DFT results

tetragonal MoCrO6 in P4/mmm, external pressure of 5 GPa / PBE+U / density of states within about 0.2 eV of the Fermi level 0.410 states/eV per atom / largest spin moment on one atom 0.000 μB